Computed values

Calculations on HfNbO₄ (space group P4̄m2, no. 115) (-2.4% axial strain in the [110] direction) with DFT (PBE) yield a mean transverse strain of 0.728 %.
Calculations on Ga$_{4}$Sb$_{3}$As (space group P3m1, no. 156) with DFT (PBE) yield a density of 5.249 g/cm³, a mean distance to the nearest neighbour of 2.613 Å, a lattice constant a of 4.304 Å, a lattice constant c of 14.18 Å and a mean distance from the Sb site to its 4 nearest neighbours of 2.668 Å.
Calculations on Zr$_{3}$SiO$_{8}$ (space group Pmm2, no. 25) with MACE-MPA-0 (machine-learned potential) yield a formation energy of -3.14 eV per atom.
With PET-OMat-S+D3(BJ) (machine-learned potential), we obtain for InNaSe$_{2}$ (space group R-3m, no. 166) (remark: without LO-TO splitting) a highest zone-center phonon of 205 cm⁻¹.
Calculations on NiCoGe$_{4}$ (space group R-3m, no. 166) (-0.5% uniaxial deformation along [0001]) with SevenNet-l3i5 (machine-learned potential) yield a volume of 14.9 Å³ per atom.
Calculations on MoWSn$_{2}$Se$_{8}$ (space group Imm2, no. 44) (+2.4% uniaxial deformation along [001]) with r²SCAN+rVV10 yield a volume of 23.4 Å³ per atom.
Calculations on Sn$_{4}$S$_{5}$Se$_{3}$ (space group Cm, no. 8) (-3% biaxial (001) strain at constant perpendicular cell length) with PET-MAD-S 1.6 (machine-learned potential) yield an energy relative to the unstrained cell of 16.43 meV/atom and a mean in-plane stress, positive in tension of -3.811 GPa.
With r2SCAN meta-GGA, we obtain for Ti$_{9}$ZrGe$_{6}$ (space group Amm2, no. 38) (at 9 gigapascals) a volume of 15.5 Å³ per atom.
Calculations on Cd$_{4}$TeSe$_{2}$S (space group P-42m, no. 111) with DFT (PBEsol) yield a hole mass (harmonic mean over directions) of 0.150 m_e, a shear modulus (Hill average) of 15.26 GPa, a Young's modulus (Hill average) of 41.65 GPa, an elastic constant C11 of 63.37 GPa and an elastic constant C12 of 45.21 GPa.
Calculations on WPCl (space group P-6m2, no. 187) (at 1 gigapascals) with DFT-LDA yield a volume of 16.2 Å³ per atom.
Calculations on MoSnS$_{4}$ (space group P-6m2, no. 187) with PBE+D3(BJ) yield a volume of 19.4 Å³ per atom.
With PET-MAD-S 1.6+D3(BJ) (machine-learned potential), we obtain for sodium hydrosulfide (space group P2$_{1}$/m, no. 11) (remark: without LO-TO splitting) a highest zone-center phonon of 2620 cm⁻¹.